DFT results

| Compound | Space group | System | Functional | Minimum distance between the two germanium atoms [Å] |
|---|---|---|---|---|
| Rb₆In₅GeAs₆ | #1 | far pair | r²SCAN | 4.663 |
| Ca₂La₂Ag₈Si₇Ge | #139 | close pair | r²SCAN | 2.434 |
| In₄Al₇GeAs₁₀Sb₂ | #6 | close pair | r²SCAN | 4.179 |
| Ti₄Al₇Ge | #2 | close pair | r²SCAN | 2.827 |
| Cd₂Al₇GeAs₈S₂ | #6 | close pair | r²SCAN | 4.045 |